Simulation summary

a free-standing (-111) film of 4 cation layers cut from monoclinic (P21/c) ZrO2, bare; r2SCAN+rVV10 (remark: not checked against measurements); surface stress along the cell's 6.76 Å edge (positive if tensile): 3.64 N/m; surface stress perpendicular to the cell's 6.76 Å edge (positive if tensile): 2.19 N/m; magnitude of the shear surface stress along the cell's 6.76 Å edge: 0.16 N/m